Simulation summary

Crystal & Symmetry & System & Theory & Electron affinity [eV] \\
\hline
TlAs & - & slab cut parallel to the (110) plane, about 9 Å thick & PBE+D3(BJ) & 4.39 \\
ordered Mg0.25Cd0.25Zn0.5Te & Cm, monoclinic & (010) face, 9.0 Å film & DFT (PBE) & 3.63 \\